Simulation summary

DFT (LDA) gives NiCu2Al (P2/m, #10) (+1.2% equibiaxial strain in (010)) a cell volume per atom of 11.4 Å³/atom. DFT-r2SCAN gives ordered InP0.5Sb0.5 (R3m, #160) a cell volume per atom of 30.3 Å³/atom.